DFT results

When the gas-phase ion-pair formation e⁻ + pyrrolidine → NC4H8⁺ (rearranged) + H⁻ + e⁻ is calculated with B2GP-PLYP-D3(BJ)//ωB97X-D3(BJ) (remark: not checked against measurements), the thermodynamic threshold energy at 0 K is 8.44 eV.
When the gas-phase dissociative electron attachment e⁻ + AlCl3(NH3) → AlCl2(NH3)⁻ (as loosely held pieces) + Cl is calculated with CCSD(T)//ωB97X-D3(BJ) (remark: not checked against measurements), the thermodynamic threshold energy at 0 K is 3.96 eV.
When the gas-phase DEA channel Mo(CO)(N2) + e⁻ → Mo(CO)⁻ + N2 is calculated with PBE0-D3(BJ)//ωB97X-D3(BJ) (remark: not checked against measurements; a ground state's spin is unsure), the thermodynamic threshold energy at 0 K is 0.15 eV.
We ran ωB97M-V//ωB97X-D3(BJ) on the gas-phase ion-pair formation e⁻ + AlH2(AsH3) → AlH2⁻ + AsH3⁺ + e⁻ (remark: not checked against measurements) and found that its thermodynamic threshold energy at 0 K is 8.98 eV.
We ran r²SCAN-D4//ωB97X-D3(BJ) on the gas-phase dissociative electron attachment e⁻ + Ta(NtBu)(OH)2 → Ta(NtBu)(OH)⁻ + OH (remark: not checked against measurements) and found that its thermodynamic threshold energy at 0 K is 4.73 eV.
We ran r²SCAN-D4//ωB97X-D3(BJ) on the gas-phase dissociative ionization e⁻ + Fe(OH)(Me-amd) → Fe(Me-amd) + OH⁺ + 2 e⁻ (Me-amd: N,N'-dimethylacetamidinato) (remark: not checked against measurements; a ground state's spin is unsure) and found that its thermodynamic threshold energy at 0 K is 17.65 eV.
When the gas-phase ion-pair formation e⁻ + TiOF2 → TiF2⁺ + O⁻ + e⁻ is calculated with B2GP-PLYP-D3(BJ)//ωB97X-D3(BJ) (remark: not checked against measurements), the thermodynamic threshold energy at 0 K is 13.45 eV.
We ran CCSD(T)//ωB97X-D3(BJ) on the gas-phase DEA channel GaH3(NH3) + e⁻ → GaH3⁻ + NH3 (remark: not checked against measurements) and found that its thermodynamic threshold energy at 0 K is 0.54 eV.